Calculated properties

When Hf2PTe2 [R-3m] (on the lattice of Hf2PSe2) is calculated with HSE06+D3(BJ), the calculated energy gap is 0.00 eV.
When AuCl [I41/amd] is calculated with HSE06@PBE, the calculated energy gap is 2.36 eV.
When Sc2HfZrN2O4 [C2] is calculated with hybrid DFT (HSE06), the calculated energy gap is 3.47 eV.
When the lead nickel fluoride Pb2NiF6 [P-3] is calculated with SCAN0, the calculated energy gap is 6.85 eV.
When the barium cadmium fluoride BaCdF4 [Cmc21] (on the lattice of BaMgF4) is calculated with hybrid DFT (HSE06), the calculated energy gap is 6.42 eV.
When Hg2MnZnS2Se2 [P1] is calculated with GW (G₀W₀@r2SCAN), the calculated energy gap is 1.15 eV.
We ran r2SCAN-L on Ru2As3Bi [Pm] (remark: doubtful: the gap is so narrow that the bands may be crossed or inverted) and found that its calculated energy gap is 0.07 eV.
When Zn2AlSbSO5 [P1] (on the lattice of ScZn2SbSO5) is calculated with DFT (PBEsol), the calculated energy gap is 0.42 eV.
We ran DFT (r2SCAN) on AlGaPSb [Pmm2] (+1% biaxial strain in the (010) plane) and found that its calculated energy gap is 0.43 eV.
When the rubidium potassium thallium iodide Rb2KTlI4 [P2/m] is calculated with RS-DDH, the calculated energy gap is 5.34 eV.
We ran DD-PBE0 on Y4SeS3Cl4 [Fmm2] and found that its calculated energy gap is 4.43 eV.
When intermetallic Cu2IrZn [P4/mmm] is calculated with WC, the calculated energy gap is 0.00 eV.
We ran hybrid DFT (HSE06) on Cu2ScInO2Te2 [P4mm] (at 5 GPa) and found that its calculated energy gap is 0.00 eV.
We ran hybrid DFT (HSE06) on LaSrPSe [R3m] (+1.6% biaxial strain in the (0001) plane) and found that its calculated energy gap is 1.68 eV.
We ran HISS on Al2Ga2TeS3Se2 [P1] and found that its calculated energy gap is 3.38 eV.
When SrLaAgSeTe2 [Cmcm] is calculated with HISS+SOC, the calculated energy gap is 1.68 eV.